Task: estimate the r²SCAN+U result for Ba3MnSb2O9 (P-3m1, No. 164).
Answer: mean phonon frequency 290 cm-1, Debye temperature of the mean phonon frequency 555 K, widest phonon gap 32 cm-1, zero point energy 53.8 meV/atom and isochoric specific heat at 298 K 0.362 J/(g K)

Q: What does r2SCAN give for SmMg2H7 (P41212, No. 92)?
A: The mean phonon frequency (Sm) is 107 cm-1, the mean phonon frequency (Mg) is 246 cm-1 and the mean phonon frequency (H) is 988 cm-1.

Task: estimate the r2SCAN result for BaBiAsO6 (P312, No. 149).
Answer: mean phonon frequency (Ba) 93 cm-1, mean phonon frequency (Bi) 156 cm-1, mean phonon frequency (As) 291 cm-1 and mean phonon frequency (O) 439 cm-1

Task: estimate the r²SCAN+rVV10 result for MgSnBi2 (I-42d, No. 122).
Answer: mean phonon frequency 120 cm-1, Debye temperature of the mean phonon frequency 230 K, widest phonon gap 64 cm-1, zero point energy 22.3 meV/atom and isochoric specific heat at 298 K 0.171 J/(g K)

Q: What does r²SCAN+rVV10 give for Sc2SbTe (P63/mmc)?
A: The mean phonon frequency (Sc) is 183 cm-1, the mean phonon frequency (Sb) is 128 cm-1 and the mean phonon frequency (Te) is 111 cm-1.

Task: estimate the r²SCAN+U result for sodium manganese trifluoride (Pnma, No. 62).
Answer: mean phonon frequency (Na) 177 cm-1, mean phonon frequency (Mn) 209 cm-1 and mean phonon frequency (F) 247 cm-1

Task: estimate the r2SCAN result for Fe5Si (P-3m1, No. 164).
Answer: mean phonon frequency (Fe) 229 cm-1 and mean phonon frequency (Si) 264 cm-1

Q: What does r2SCAN give for olivine-type calcium thiosilicate?
A: The mean phonon frequency (Ca) is 175 cm-1, the mean phonon frequency (Si) is 393 cm-1 and the mean phonon frequency (S) is 239 cm-1.

Task: estimate the r²SCAN+rVV10 result for Ag4TiTe4 (I-42m, No. 121).
Answer: mean phonon frequency (Ag) 87 cm-1, mean phonon frequency (Ti) 226 cm-1 and mean phonon frequency (Te) 112 cm-1

Task: estimate the r²SCAN+U result for NiSnO3 (R-3).
Answer: mean phonon frequency (Ni) 215 cm-1, mean phonon frequency (Sn) 212 cm-1 and mean phonon frequency (O) 460 cm-1

Q: What does r2SCAN give for silver sulfate (I-42m, No. 121)?
A: The mean phonon frequency (Ag) is 82 cm-1, the mean phonon frequency (S) is 648 cm-1 and the mean phonon frequency (O) is 478 cm-1.

Task: estimate the r2SCAN result for CaSnV2O8 (C2/m).
Answer: mean phonon frequency (Ca) 191 cm-1, mean phonon frequency (Sn) 201 cm-1, mean phonon frequency (V) 422 cm-1 and mean phonon frequency (O) 445 cm-1

Q: What does r²SCAN+U give for NaTiF4 (Pbcn, No. 60)?
A: The mean phonon frequency (Na) is 194 cm-1, the mean phonon frequency (Ti) is 314 cm-1 and the mean phonon frequency (F) is 283 cm-1.

Q: What does r2SCAN give for η-AuSn4 (Ccce)?
A: The mean phonon frequency (Au) is 70 cm-1 and the mean phonon frequency (Sn) is 86 cm-1.

Task: estimate the r2SCAN result for CuIn5S8 (C2, No. 5).
Answer: mean phonon frequency (Cu) 106 cm-1, mean phonon frequency (In) 123 cm-1 and mean phonon frequency (S) 245 cm-1

Task: estimate the r2SCAN result for Sc2(SeO3)2(SeO4) (P21/c, No. 14).
Answer: mean phonon frequency (Sc) 270 cm-1, mean phonon frequency (Se) 288 cm-1 and mean phonon frequency (O) 440 cm-1